Computed values

Calculations on an O atom (bonded to 3 In and 1 Zn; 3.12 Å from the defect) at an O vacancy holding one H (charge -1; as H on metal; the missing O was bonded to 3 In; nearest metals In at 1.8 Å, In at 1.9 Å, In at 2.1 Å, Ga at 3.5 Å and In at 3.7 Å) in amorphous In-Ga-Zn oxide (In:Ga:Zn = 3:1:1) with LAK on r²SCAN geometries (remark: such values missed their lab check; a learned potential made the glass; it may ionize in a larger cell; metals trap two of the electrons, and in HSE06 such forms are almost never as stable as charge +1) yield a nuclear quadrupole coupling constant C_Q of ¹⁷O of -0.99 MHz.
Calculations on the gas-phase dissociation CoCp(CO)(NH3) → CoCp(NH3) + CO with PBE0-D3(BJ)//ωB97X-D3(BJ) (remark: not checked against measurements; a ground state's spin is unsure) yield a bond dissociation energy at 0 K of 1.31 eV.
Calculations on an O atom (neighbours In at 2.15 Å (which has 6 O), In at 2.17 Å (5 O), In at 2.26 Å (6 O), In at 2.42 Å (6 O)) in a-InGaZnO (In:Ga:Zn = 10:1:1) (defect-free, melt-quenched sample 3, broadened by 1 eV, energy scale aligned to the experimental peak of ZnO) with r²SCAN with half a core hole (remark: such values missed their lab check; a learned potential made the glass) yield a leading-edge position of the O K-edge XAS at σ_abs = 0.25 Mb of 531.16 eV, an O K-edge XAS intensity-weighted average energy (IWAE, 528–548 eV) of 538.08 eV, a X-ray absorption peak energy Ep (O K edge, 1st of 3 peaks) of 533.2 eV, a position of the 2nd of 3 oxygen K-edge absorption peaks of 538.1 eV and an energy of the 3rd of 3 absorption maxima at the oxygen K edge of 540.9 eV.
Calculations on an O-vacancy defect with both H and F introduced, close to the am-SiO2/am-InGaZnO4 interface in model 2 (distance from interface 2 into the amorphous InGaZnO4: 0.5 Å) with HSE06 hybrid DFT (remark: one site in one model) yield a net spin moment, q = +2 of 0.00 μB.
With DD-PBE0, we obtain for H_i defect in amorphous In-Ga oxide, cation ratio In:Ga = 1:1 (remark: a learned potential made the glass; leaves out levels buried in the valence band) a standard deviation over sites of the occupied Kohn-Sham level of H, charge -1 of 0.24 eV.
With DFT (PBEsol), we obtain for the coincidence interface of CoAl(110) with Si-terminated 3C-SiC(111) (matched at 8:11 surface cells, rotated by 12.4°, SiC strained by 3.1% and -3.3%) (remark: not checked against measurements; an idealized interface; the interface was relaxed in a higher electronic state; its electronic or magnetic state is unsure) an energy per unit area to cleave the CoAl just behind its interfacial layer of 4.30 J m-2.
Calculations on a Ru-for-Al substitution (RuAl) in ordered In0.125Al0.875N (Cm) (chemically ordered alloy, 4b site, 4 N neighbors, mean bond length 1.90 Å) with DD-RSH-CAM (remark: less sure for a partly filled d or f shell) yield a (3+/2+) defect level above the top of the valence band of 0.36 eV, a (3+/2+) defect level below the bottom of the conduction band of 4.87 eV, a (2+/+) defect level above the top of the valence band of 1.16 eV, a (2+/+) defect level below the bottom of the conduction band of 4.07 eV, a (+/0) defect level above the top of the valence band of 2.83 eV and a (+/0) defect level below the bottom of the conduction band of 2.40 eV.
Calculations on the 56° (-1 1 -10)/(1 0 1) asymmetric grain boundary in C11b WSi2 with PBEsol + Landauer transport (remark: the same calculation in r2SCAN missed its lab check on pure metals' clean boundaries; a lower structure may exist; sensitive to the cell, as the crystal has few channels) yield an area-specific resistance of 12.7 fΩ m², an average electron reflection coefficient, incident from the (-1 1 -10) grain of 67.8 %, an average electron reflection coefficient, incident from the (1 0 1) grain of 66.2 % and a Landauer G/A of 0.05270 ×10¹⁵ S/m².
With r²SCAN+rVV10, we obtain for Sc-doped wurtzite GaN (50% of cations replaced), dopants in full columns along [0001] (unstrained Ga24Sc24N48 supercell) (remark: not checked against measurements) a basal-plane static dielectric constant at fixed strain of 11.11 and a static dielectric constant along c at fixed strain of 14.43.
With r²SCAN+rVV10, we obtain for the reaction La(PMe3)* + 3 F* → La vacancy + LaF3(PMe3)(g) at a top La atom (originally bonded to 9 F) on (0001) LaF3 surface (1.33 nm² slab cell) (remark: not checked against measurements) an etch product desorption energy of 6.35 eV.
Calculations on In(OH)2⁺ → OH⁺ + In(OH) (gas phase) with ωB97M-V//ωB97X-D3(BJ) (remark: not checked against measurements) yield an energy change on dissociation at 0 K of 7.00 eV.
Calculations on a C-vacancy complex (VSi–CSi) in diamond cubic Si (charge +1, spin 1/2, about C3v symmetry, nucleus: Si with 4 Si at 2.35 to 2.36 Å, 5.55 Å from the atom with the most spin, mean of 3 alike) with PBEsol on HSE06 geometries (remark: sensitive to the k-mesh; the isotropic part lacks core polarization) yield a ²⁹Si Fermi contact term of -6.41 MHz and a ²⁹Si anisotropic hyperfine parameter b (with A∥ = a + 2b) of -1.64 MHz.
With PBE0-D3(BJ)//ωB97X-D3(BJ), we obtain for the gas-phase dissociative electron attachment e⁻ + Hf(NMe2)3(OH) → Hf(NMe2)3 + OH⁻ (remark: not checked against measurements) an Eth (thermochemical, 0 K) of 4.02 eV.
Calculations on the gas-phase reaction CuCp(PF3) → CuCp + PF3 with PBE0-D3(BJ) yield a Cu-L bond length in the reactant (L = leaving ligand, bound through P) of 2.044 Å, a total bond order to the leaving ligand (Wiberg-Mayer analysis) of 0.72, a relaxed force constant of the dissociating bond of 233 N/m, an atoms-in-molecules (AIM) charge on the leaving ligand in the reactant of 0.03 e and an electronic dissociation energy to frozen fragments of 200 kJ mol⁻¹.
Calculations on ZnSrSi (P6_3/mmc) (r2SCAN-optimized geometry) with r²SCAN+SOC yield a specific Sharvin conductance, (0001) plane of 0.0539 ×10¹⁵ S/m², a specific Sharvin conductance, (10-10) plane of 0.120 ×10¹⁵ S/m², a specific Sharvin conductance, (11-20) plane of 0.121 ×10¹⁵ S/m² and a specific Sharvin conductance, (10-11) plane of 0.114 ×10¹⁵ S/m².
With r²SCAN+rVV10//rev-vdW-DF2, we obtain for the reaction CHCOH* → CCOH* + H* on Ru(0001) (remark: the same calculation in rev-vdW-DF2 missed its lab check) a forward barrier Ea,fwd, referenced to the adsorbed reactant of 0.73 eV and a TS energy vs. gas-phase reactant of -3.24 eV.
With transition-state theory on r²SCAN+rVV10, we obtain for the reaction Ru(tmm)(CO)3 → Ru(tmm)(CO)2* + CO (Ru(tmm)(CO)3 = tricarbonyl(trimethylenemethane)ruthenium) on OH-functionalized 4H-SiC(0001) with one group on each top-layer Si atom (supercell area 0.98 nm², p_gas = 10 Pa) (remark: this method missed its lab check on sticking probabilities; a higher saddle may lie on the way; on the hexagonally stacked one of this polytype's two terraces) an Arrhenius activation energy at 250 °C, relative to the adsorbed state of 1.85 eV, a log10 of the attempt frequency for reaction from the adsorbed state in s⁻¹ at 250 °C of 13.2, a log10 of the rate constant from the adsorbed state in s⁻¹ at 250 °C of -4.6 and a log10 of the reactive sticking coefficient at 250 °C of -17.8.
Calculations on the etch step *Re + *Br → ReBr(g) (the Re is an adatom, and takes Br from the terrace) on Re(0001) + 1.0 Br nm⁻² (terrace) (1.05 nm² slab cell) with transition-state theory on rev-vdW-DF2//r²SCAN+rVV10 (remark: not checked against measurements; the products lie above the transition state) yield a base-10 logarithm of the rate constant over the barrier, in s⁻¹, at 25 °C of 4.4, a base-10 logarithm of the rate constant over the barrier, in s⁻¹, at 250 °C of 8.0 and a base-10 logarithm of the rate constant over the barrier, in s⁻¹, at 600 °C of 9.9.
Calculations on a freestanding ZrO2 membrane with (112) faces and 8 cation layers, derived from the tetragonal P42/nmc polymorph (planes indexed using lattice constants 3.6, 3.6, 5.2 Å, after adsorption of 4 H2O on each face of the 37 Å² cell) with one-shot HSE06 on r²SCAN+rVV10 orbitals and geometries (remark: not checked against measurements; it may have no barrier to the lower form; only metastable) yield a ΔE vs. bulk m-phase (P21/c) and free H2O at 0 K of -16.8 meV per cation.
With r2SCAN meta-GGA, we obtain for an Ir-for-Al substitution (IrAl) in α-Al2O3 (R-3c) (charge-state-specific ground-state geometry) (remark: the supercell may bias an open shell's anisotropy; not checked against measurements) a lowest diagonal component of the elastic dipole tensor in its principal axes, for charge state +2 and a Fermi level at the valence band edge (positive if it swells the crystal) of 6.1 eV, an intermediate principal component of the defect elastic dipole in charge state +2, Fermi energy at the valence-band maximum, positive for a defect that expands the host of 9.3 eV and a maximum principal elastic dipole, charge +2, EF − E_VBM = 0 (positive for expansion) of 23.8 eV.
Calculations on interstitial O at the tetragonal MoSi2(110)/Si-terminated 3C-SiC(111) coincidence interface (area per solute 0.71 nm², supercell with 4:9 surface cells, rotation angle 0.1°, in-plane strains in SiC of -2% and -2.3%) with DFT (PBEsol) (remark: not checked against measurements; an idealized interface, with no sites tried inside the SiC) yield a lowest segregation energy relative to an interstitial site in bulk MoSi2 (negative = favored) of -4.10 eV.
Calculations on OH at the S site of a free-standing CdI2-type (1T) PtS2 monolayer with r²SCAN+rVV10 (remark: such values missed their lab check) yield a (+/0) defect level above the top of the valence band of 1.08 eV, a (+/0) defect level below the bottom of the conduction band of 0.98 eV, a Fermi-level position of the +1/0 charge-state transition, with the vacuum level as zero of -5.60 eV, a (0/-) defect level above the top of the valence band of 1.89 eV, a (0/-) defect level below the bottom of the conduction band of 0.17 eV and a Fermi-level position of the 0/-1 charge-state transition, with the vacuum level as zero of -4.79 eV.
Calculations on the initial uptake of Hf(NO3)4 with no inhibitor on a-MoO3 (4.1 OH/nm², model of Mo native oxide) vs. a-SiO2 (4.1 OH/nm²) (precursor pressure at the surface 10 Pa) with transition-state theory on HSE06-D3(BJ)//r²SCAN+rVV10 (no better than guessing on published processes) (remark: r2SCAN+rVV10 missed its lab check on sticking probabilities; first steps on ideal surfaces, not a film's selectivity; one patch of a glass that a learned potential made; the slab has a lower form; this approach missed its lab check on selectivity) yield a decades of uptake selectivity, oxidised Mo over SiO2, at 150 °C of 1.3, a decades of uptake selectivity, oxidised Mo over SiO2, at 250 °C of 1.3 and a decades of uptake selectivity, oxidised Mo over SiO2, at 350 °C of 1.3.
With PBEsol on rescaled r²SCAN geometries, we obtain for an unsupported (100) film with a thickness of 1.1 nm, made of CoSi (P2_13) (20-atomic-layer slab, both surfaces Co/Si-terminated and cut 0.87 Å above the next Co/Si layer, ordered F adlayer on the top surface at 5.2 atoms/nm²) (remark: functionals differ widely on its moments) a largest atomic moment, m_max of 0.00 μB.